Simulation summary

[r²SCAN] chalcopyrite CdSiAs2 in I-42d: Hill-averaged shear modulus G_H = 34.83 GPa, Young's modulus (Voigt–Reuss–Hill average) = 89.41 GPa, C11 = 105.5 GPa, C12 = 49.81 GPa, C13 = 55.23 GPa, C33 = 89.25 GPa